low-density amorphous structure of InGaZnO₄ at 5.24 grams per cubic centimetre, O atom (bonded to 1 In, 1 Ga and 2 Zn; 2.67 Å from the defect) at interstitial H (charge -1; as H on metal; nearest metals Ga at 1.6 Å, In at 2.7 Å, Ga at 2.7 Å, Ga at 2.9 Å and Zn at 2.9 Å) / HSE06 on r²SCAN geometries (remark: such values missed their lab check; a learned potential made the glass; usually not the lowest form at this charge) / NQCC C_Q for ¹⁷O: -1.42 MHz
amorphous In-Ga-Zn oxide (In:Ga:Zn = 2:1:1), O atom (bonded to 3 In and 1 Zn; 3.50 Å from the defect) (the lower in coupling of 2 such) at an O vacancy (charge 0; the missing O was bonded to 2 In and 1 Ga; nearest metals Ga at 1.6 Å, In at 1.7 Å, In at 2.2 Å, Zn at 3.8 Å and In at 3.9 Å) / HSE06 on r²SCAN geometries (remark: such values missed their lab check; a learned potential made the glass) / NQCC C_Q for ¹⁷O: 2.20 MHz